DFT results

Sn2GeSi3N8 (space group Cm), C at the N position (site 1 of 6), on 1 of 16 sublattice sites by r2SCAN+rVV10 -> net spin magnetization integrated over the cell 1 μB, highest spin moment of any atom 0.295 μB
MgGa5 (space group C2/m), neutral B interstitial, Mg-rich environment, 36 atoms per supercell by N12 (remark: doubtful: it includes the strain energy of another functional's geometry) -> energy of formation 1.46 eV
Ag5Bi2O6 (space group P-31m), Mn substituting for Ag (3-fold site), 1 in 15 by vdW-DF2 (remark: doubtful: it includes the strain energy of another functional's geometry) -> ΔE_sub -3.51 eV
Hf4FePt (space group P4/mcc) by LDA -> density of states N(E) averaged over approximately E_F ± 0.4 eV 1.057 states/eV per atom
ordered In0.5Ga0.5Se (space group Imm2) by r2SCAN+D3(BJ) -> computed direct gap E_g,dir 1.012 eV
Ti2CoCu (space group Fm-3m), (110) surface, 6.3 Å film by r²SCAN -> surface energy 1.85 J/m^2
Bi3Se4 (space group R-3m), Zr substituting for Bi (site 2 of 2), 1 in 12 by HSE06+D3(BJ) -> ΔE_sub -1.73 eV
CaScPt2Al (space group I-4m2), neutral H interstitial, periodic cell with 25 atoms by PBEsol -> density of states N(E) averaged over approximately E_F ± 0.4 eV 0.538 states/eV per atom
alpha-AgGaO2 (space group R-3m), Br substituting for O, 25% Br by LDA -> computed gap between the highest occupied and lowest unoccupied levels 0.000 eV
ordered Hf0.5Zr1.5Pd (space group P4mm) by HSE06 -> density of states N(E) averaged over approximately E_F ± 0.2 eV 0.524 states/eV per atom
Hf2TiSnTe8 (space group P2/m) by r2SCAN+D3(BJ) -> average nearest-neighbor distance around Te (CN = 3) 2.875 Å
ScFeAl2 (space group P4/mmm), neutral Sc antisite on the Al site, 32-atom supercell, referenced to the pure elements by PBEsol -> energy of formation 0.65 eV
La4CoTe2 (space group I4/mmm), (100) surface, 7.3 Å film by PBEsol -> density of states N(E) averaged over approximately E_F ± 0.2 eV 1.165 states/eV per atom
SnAgAuInBi (space group P3m1) by HSE06 -> density of states N(E) averaged over approximately E_F ± 0.4 eV 0.324 states/eV per atom
Cd6Zn2SSe7 (space group P3m1), neutral Se vacancy (site 1 of 7), periodic cell with 48 atoms by DD-r2SCANH -> computed max. energy gap near E_F 1.790 eV, computed gap between the highest occupied and lowest unoccupied levels 1.790 eV
Ir2MnTe6 (010) surface (space group C2/m), 4.0-Å-thick slab by r²SCAN -> workfunction 4.70 eV